[B3LYP-D4/C-PCM] intermediate in the aqueous oxidation of the Ge-Si bond of Ge(SiH3)3-SiH3 (a cluster model of SiGe) by H2O2 with HF, 3 further explicit waters, etchant at 1 mol/L, its parts already together, multistep oxidation; at this point: with the bond whole: Ge-Si bond distance (bond to the leaving group) = 2.427 angstrom
[B3LYP-D4/C-PCM] the first transition state in the aqueous cleavage of the Ge-Si bond of Ge(SiH3)(OH)2-SiH3 (a cluster model of SiGe) by water, 4 further explicit waters, in pure water, associative path; at this point: Ge-O forms and 2 H transfers: Ge-Si bond distance (bond to the leaving group) = 2.401 angstrom, abs(ν_imag) = 804 cm⁻¹, germanium–oxygen separation along the forming bond = 2.083 angstrom, entering group–reaction centre–leaving group angle = 86 °
[B3LYP-D4/C-PCM] second transition state in the aqueous oxidation of the Ge-Si bond of GeH(SiH3)(OH)-SiH3 (a cluster model of SiGe) by peracetic acid with HF, 3 further explicit waters, etchant at 1 mol/L, its parts already together, multistep oxidation; at this point: Ge-O forms, Ge-Si breaks, O-O breaks and 3 H transfers: Ge-Si bond distance (bond to the leaving group) = 2.482 angstrom, abs(ν_imag) = 467 cm⁻¹, germanium–oxygen separation along the forming bond = 2.680 angstrom, entering group–reaction centre–leaving group angle = 41 °